DFT results

We ran DFT-HSE06 on wurtzite CdS in P6$_3$mc (-1.5% uniaxial strain along [1-100]) and found that its average strain perpendicular to the loading direction is 0.528 %.

We ran DFT-r2SCAN on tetragonal zircon VBiO$_4$ in I4$_1$/amd (+3% uniaxial strain along [001]) and found that its average strain perpendicular to the loading direction is -1.024 %.

We ran DFT-r2SCAN on Ga$_2$Se$_2$Te in I4$_1$md (-1% uniaxial strain along [001]) and found that its average strain perpendicular to the loading direction is 0.165 %.

We ran DFT-HSE06 on Pb$_5$S$_2$Se$_2$Te in R3m (-1% uniaxial strain along [0001]) and found that its average strain perpendicular to the loading direction is 0.335 %.

When SiC in P3m1 (+1.5% uniaxial strain along [11-20]) is calculated with DFT-HSE06, the average strain perpendicular to the loading direction is -0.221 %.

When 1T-TaSe$_2$ in P-3m1 (+0.8% uniaxial strain along [11-20]) is calculated with r²SCAN+D3(BJ), the average strain perpendicular to the loading direction is -0.155 %.

When Ag$_2$MgSiSe$_4$ in I-42m (+3% uniaxial strain along [001]) is calculated with DFT-HSE06, the average strain perpendicular to the loading direction is -1.136 %.

We ran DFT-r2SCAN on AlB2-type MnB$_2$ (+0.75% uniaxial strain along [1-100]) and found that its average strain perpendicular to the loading direction is -0.125 %.

We ran DFT-HSE06 on ilmenite-type TiNiO$_3$ (+3% uniaxial strain along [1-100]) (remark: not the ground state) and found that its average strain perpendicular to the loading direction is -0.956 %.

When MgCu2GeSe4 in I-42m (-1.5% uniaxial strain along [001]) is calculated with DFT-r2SCAN, the average strain perpendicular to the loading direction is 0.559 %.

We ran DFT-r2SCAN on PbLi$_2$GeS$_4$ in I-42m (+2.4% uniaxial strain along [001]) and found that its average strain perpendicular to the loading direction is -0.705 %.

We ran r²SCAN+D3(BJ) on Te4As3PI4 in P3m1 (+1.6% uniaxial strain along [1-100]) and found that its average strain perpendicular to the loading direction is -0.424 %.

When InGa2Al2As5 in I-4m2 (-1.5% uniaxial strain along [110]) is calculated with DFT-HSE06, the average strain perpendicular to the loading direction is 0.488 %.

We ran DFT-r2SCAN on Co$_2$LuGe$_2$ in I4/mmm (+1.5% uniaxial strain along [001]) and found that its average strain perpendicular to the loading direction is -0.434 %.

When wurtzite BeO (-2.25% uniaxial strain along [0001]) is calculated with DFT-r2SCAN, the average strain perpendicular to the loading direction is 0.369 %.

We ran DFT-r2SCAN on InSc$_2$N$_3$ in P-3m1 (+1% uniaxial strain along [0001]) and found that its average strain perpendicular to the loading direction is -0.182 %.

We ran DFT-HSE06 on kesterite ZnAg$_2$SiS$_4$ (-0.8% uniaxial strain along [110]) and found that its average strain perpendicular to the loading direction is 0.289 %.

We ran DFT-r2SCAN on GeSn$_2$ in P3m1 (+1.5% uniaxial strain along [0001]) and found that its average strain perpendicular to the loading direction is -0.322 %.

We ran DFT-r2SCAN on RhV$_8$ in I4/mmm (-1.2% uniaxial strain along [001]) and found that its average strain perpendicular to the loading direction is 0.447 %.

When ordered Sc$_{0.5}$Ga$_{0.5}$N in P3m1 (-4.5% uniaxial strain along [1-100]) is calculated with DFT-r2SCAN, the average strain perpendicular to the loading direction is 1.536 %.

When ordered Mg$_{0.5}$Cd$_{0.5}$Te in R3m (-1% uniaxial strain along [0001]) is calculated with DFT-HSE06, the average strain perpendicular to the loading direction is 0.282 %.

We ran DFT-r2SCAN on AlGa$_3$P$_2$Sb$_2$ in P3m1 (+2% uniaxial strain along [11-20]) and found that its average strain perpendicular to the loading direction is -0.434 %.

We ran DFT-r2SCAN on chalcopyrite InCuSe$_2$ in I-42d (+0.8% uniaxial strain along [110]) and found that its average strain perpendicular to the loading direction is -0.256 %.

When BiY$_6$O$_{12}$ in R-3 (-2.4% uniaxial strain along [0001]) is calculated with DFT-r2SCAN, the average strain perpendicular to the loading direction is 0.649 %.

We ran r²SCAN+rVV10 on PbAt$_2$ in P6$_3$mc (-1.2% uniaxial strain along [11-20]) and found that its average strain perpendicular to the loading direction is 0.343 %.

When Zn$_2$CaP$_2$ in P-3m1 (+3% uniaxial strain along [11-20]) is calculated with DFT-r2SCAN, the average strain perpendicular to the loading direction is -0.596 %.

We ran DFT-r2SCAN on ZnBaO$_2$ in P3$_1$21 (-3.6% uniaxial strain along [0001]) and found that its average strain perpendicular to the loading direction is 1.182 %.

When Al$_2$PBi in I-42d (+3% uniaxial strain along [001]) is calculated with DFT-r2SCAN, the average strain perpendicular to the loading direction is -0.951 %.

When In5NP4 in R3m (+1.5% uniaxial strain along [0001]) is calculated with DFT-r2SCAN, the average strain perpendicular to the loading direction is -0.370 %.

When chalcopyrite CuBS$_2$ (-0.5% uniaxial strain along [110]) is calculated with DFT-r2SCAN, the average strain perpendicular to the loading direction is 0.126 %.

We ran DFT-r2SCAN on In in I4/mmm (+1.6% uniaxial strain along [110]) and found that its average strain perpendicular to the loading direction is -0.521 %.

We ran r²SCAN+rVV10 on AlRuCl$_6$ in R-3m (+2% uniaxial strain along [0001]) (remark: not the ground state) and found that its average strain perpendicular to the loading direction is -0.469 %.